Simulation summary

| Crystal | Space group | System | expt. | Functional | Remark | Result |
|---|---|---|---|---|---|---|
| Pd2GeSi | P4/mmm | - | - | DFT-PBE | - | elastic constant C13 126.1 GPa; elastic constant C33 163.1 GPa; elastic constant C44 26.55 GPa; Poisson's ratio (Hill average) 0.424; longitudinal speed of sound in a polycrystal 4.413 km/s; transverse speed of sound in a polycrystal 1.600 km/s |
| trigonal Hg3SeTe2 | P3m1, #156 | - | - | DFT-PBE | doubtful | elastic constant C13 23.21 GPa; elastic constant C33 63.01 GPa; elastic constant C44 11.32 GPa |
| InGaS2 | P63mc | - | - | rVV10 | - | elastic constant C13 13.12 GPa; elastic constant C33 42.61 GPa; elastic constant C44 9.07 GPa; Poisson's ratio (Hill average) 0.275 |
| hexagonal K3Mo2O7I | P63/mmc, #194 | - | - | DFT-PBEsol | - | elastic constant C13 16.26 GPa; elastic constant C33 83.21 GPa; elastic constant C44 4.78 GPa; Poisson's ratio (Hill average) 0.351; longitudinal speed of sound in a polycrystal 3.187 km/s; transverse speed of sound in a polycrystal 1.526 km/s |
| tetragonal yttrium aluminum nitride YAl4N5 | I4/m, #87 | - | - | DFT-PBE | - | elastic constant C13 126.1 GPa; elastic constant C33 289.1 GPa; elastic constant C44 100.7 GPa; Poisson's ratio (Hill average) 0.258; longitudinal speed of sound in a polycrystal 9.069 km/s; transverse speed of sound in a polycrystal 5.179 km/s |
| Ca2PbCl6 | P-3m1 | - | - | DFT-PBE | - | elastic constant C13 33.64 GPa; elastic constant C33 46.81 GPa; elastic constant C44 22.22 GPa |
| trigonal ordered InSe0.75S0.25 | P3m1, #156 | - | - | PBE+D3(BJ) | - | elastic constant C13 13.29 GPa; elastic constant C33 39.76 GPa; elastic constant C44 9.35 GPa |
| tetragonal Pb2SbF | P4/mmm, #123 | - | - | RPBE | - | elastic constant C13 23.19 GPa; elastic constant C33 50.14 GPa; elastic constant C44 20.00 GPa; Poisson's ratio (Hill average) 0.294; longitudinal speed of sound in a polycrystal 2.922 km/s; transverse speed of sound in a polycrystal 1.578 km/s |
| CaCuO2 | P4/mmm | - | - | WC | - | elastic constant C13 35.65 GPa; elastic constant C33 193.4 GPa; elastic constant C44 43.79 GPa; Poisson's ratio (Hill average) 0.267; longitudinal speed of sound in a polycrystal 6.973 km/s; transverse speed of sound in a polycrystal 3.932 km/s |
| AlB2-type tungsten diboride | P6/mmm, #191 | - | - | BLYP | - | elastic constant C13 205.2 GPa; elastic constant C33 352.7 GPa; elastic constant C44 89.26 GPa; Poisson's ratio (Hill average) 0.302; longitudinal speed of sound in a polycrystal 6.114 km/s; transverse speed of sound in a polycrystal 3.253 km/s |
| rhombohedral yttrium thallium oxide YTlO3 | R32, #155 | - | - | DFT-r2SCAN | - | elastic constant C13 101.7 GPa; elastic constant C33 166.1 GPa; elastic constant C44 39.69 GPa; Poisson's ratio (Hill average) 0.360; longitudinal speed of sound in a polycrystal 5.052 km/s; transverse speed of sound in a polycrystal 2.360 km/s |
| trigonal ordered PbBr0.5I1.5 | P3m1, #156 | - | - | PBE+D3(BJ) | - | elastic constant C13 9.44 GPa; elastic constant C33 18.22 GPa; elastic constant C44 6.25 GPa; Poisson's ratio (Hill average) 0.299 |
| rhombohedral LiSbSe2 | R-3m, #166 | - | - | DFT-PBEsol | - | elastic constant C13 25.18 GPa; elastic constant C33 61.55 GPa; elastic constant C44 24.59 GPa; Poisson's ratio (Hill average) 0.246; longitudinal speed of sound in a polycrystal 3.848 km/s; transverse speed of sound in a polycrystal 2.234 km/s |
| rhombohedral ordered AlP0.5As0.5 | R3m, #160 | - | - | DFT-PBE | - | elastic constant C13 37.32 GPa; elastic constant C33 149.4 GPa; elastic constant C44 38.27 GPa; Poisson's ratio (Hill average) 0.257; Vickers hardness (empirical estimate) 6.540 GPa; longitudinal speed of sound in a polycrystal 6.648 km/s |
| tetragonal ordered AlAs0.5Sb0.5 | P-4m2, #115 | - | - | PBEsol+D3(BJ)+SOC | - | elastic constant C13 50.75 GPa; elastic constant C33 95.19 GPa; elastic constant C44 43.17 GPa; Poisson's ratio (Hill average) 0.282; Vickers hardness (empirical estimate) 5.067 GPa; longitudinal speed of sound in a polycrystal 5.170 km/s |
| HfGeN2 | P4/mmm | - | - | DFT-PBEsol | - | elastic constant C13 109.1 GPa; elastic constant C33 391.7 GPa; elastic constant C44 49.91 GPa; Poisson's ratio (Hill average) 0.317; longitudinal speed of sound in a polycrystal 5.630 km/s; transverse speed of sound in a polycrystal 2.912 km/s |
| beta-Bi2Pd | - | - | - | optB88-vdW | - | elastic constant C13 37.09 GPa; elastic constant C33 58.82 GPa; elastic constant C44 9.26 GPa; Poisson's ratio (Hill average) 0.383; longitudinal speed of sound in a polycrystal 2.498 km/s; transverse speed of sound in a polycrystal 1.090 km/s |
| TaSiC2 | R3m | on the lattice of TiSiC2 | - | DFT-r2SCAN | - | elastic constant C13 151.5 GPa; elastic constant C33 457.4 GPa; elastic constant C44 63.76 GPa; Poisson's ratio (Hill average) 0.316; longitudinal speed of sound in a polycrystal 6.904 km/s; transverse speed of sound in a polycrystal 3.584 km/s |
| Cd5ZnS5Se | P31m | - | - | DFT-PBEsol | - | elastic constant C13 44.27 GPa; elastic constant C33 101.2 GPa; elastic constant C44 16.27 GPa; Poisson's ratio (Hill average) 0.361; longitudinal speed of sound in a polycrystal 4.186 km/s; transverse speed of sound in a polycrystal 1.952 km/s |
| wurtzite indium monophosphide | - | - | InP (F-43m): Poisson's ratio 0.36, microindentation hardness 4.1 GPa; InP (zincblende, F-43m): longitudinal speed of sound 5.13 km/s (300 K) | DFT-r2SCAN | - | elastic constant C13 35.60 GPa; elastic constant C33 136.3 GPa; elastic constant C44 28.47 GPa; Poisson's ratio (Hill average) 0.284; Vickers hardness (empirical estimate) 5.171 GPa; longitudinal speed of sound in a polycrystal 4.912 km/s |
| NiCuAl | P3m1 | - | - | DFT-PBEsol | - | elastic constant C13 95.57 GPa; elastic constant C33 300.3 GPa; elastic constant C44 57.88 GPa; Drude plasma energy (mean over directions) 5.926 eV; Drude plasma energy (in the basal plane) 5.392 eV; Drude plasma energy (along c) 6.871 eV |
| tetragonal lead tin telluride Pb4SnTe5 | I4/mmm, #139 | - | - | DFT-PBE | - | elastic constant C13 4.57 GPa; elastic constant C33 107.1 GPa; elastic constant C44 15.20 GPa; Poisson's ratio (Hill average) 0.231; longitudinal speed of sound in a polycrystal 3.110 km/s; transverse speed of sound in a polycrystal 1.840 km/s |
| tetragonal ordered Ge0.2Si0.8C | I-4m2, #119 | - | - | DFT-PBE | - | elastic constant C13 123.0 GPa; elastic constant C33 364.8 GPa; elastic constant C44 226.0 GPa |
| tetragonal indium aluminum phosphide In2AlP3 | I-4m2, #119 | at the lattice parameters of In2AlAs3 | - | DFT-PBE | - | elastic constant C13 21.14 GPa; elastic constant C33 68.43 GPa; elastic constant C44 39.32 GPa |
| hexagonal WN (tungsten mononitride) | P63/mmc, #194 | - | - | DFT-r2SCAN | - | elastic constant C13 313.8 GPa; elastic constant C33 499.2 GPa; elastic constant C44 86.55 GPa; Poisson's ratio (Hill average) 0.360; longitudinal speed of sound in a polycrystal 5.822 km/s; transverse speed of sound in a polycrystal 2.724 km/s |
| tetragonal SnAlAsSe | P4/mmm, #123 | - | - | DFT-PBE | - | elastic constant C13 21.13 GPa; elastic constant C33 145.8 GPa; elastic constant C44 25.73 GPa; Poisson's ratio (Hill average) 0.254; longitudinal speed of sound in a polycrystal 4.523 km/s; transverse speed of sound in a polycrystal 2.596 km/s |
| NbRuCoAl | P4mm | - | - | DFT-PBE | - | elastic constant C13 146.1 GPa; elastic constant C33 332.7 GPa; elastic constant C44 74.08 GPa; Poisson's ratio (Hill average) 0.331; longitudinal speed of sound in a polycrystal 6.052 km/s; transverse speed of sound in a polycrystal 3.043 km/s |
| hcp aluminium | P63/mmc, #194 | - | Al (Fm-3m): Poisson's ratio 0.34 (bulk), longitudinal speed of sound 6300 m/s (293 K); Al (phase not stated): transverse speed of sound 3040 m/s (polycrystal, 293 K, isotropic, unbounded solid) | DFT (LDA) | - | elastic constant C13 54.12 GPa; elastic constant C33 116.8 GPa; elastic constant C44 12.77 GPa; Poisson's ratio (Hill average) 0.370; longitudinal speed of sound in a polycrystal 6.174 km/s; transverse speed of sound in a polycrystal 2.802 km/s |
| rhombohedral indium aluminum oxide InAlO3 | R-3c, #167 | - | - | DFT-PBE | - | elastic constant C13 83.63 GPa; elastic constant C33 284.3 GPa; elastic constant C44 83.85 GPa; Poisson's ratio (Hill average) 0.324; longitudinal speed of sound in a polycrystal 6.718 km/s; transverse speed of sound in a polycrystal 3.425 km/s |
| tetragonal HfGeO4 (hafnium germanate) | I-4m2, #119 | - | - | DFT-PBEsol | - | elastic constant C13 140.9 GPa; elastic constant C33 261.5 GPa; elastic constant C44 44.81 GPa; Poisson's ratio (Hill average) 0.355; longitudinal speed of sound in a polycrystal 6.134 km/s; transverse speed of sound in a polycrystal 2.909 km/s |
| trigonal Al3PAsSb | P3m1, #156 | - | - | DFT-PBEsol | - | elastic constant C13 36.48 GPa; elastic constant C33 134.9 GPa; elastic constant C44 31.41 GPa; Poisson's ratio (Hill average) 0.272; Vickers hardness (empirical estimate) 5.495 GPa; longitudinal speed of sound in a polycrystal 5.724 km/s |
| trigonal Zn6SSe3Te2 | P3m1, #156 | - | - | optB88-vdW | - | elastic constant C13 40.02 GPa; elastic constant C33 107.1 GPa; elastic constant C44 19.12 GPa |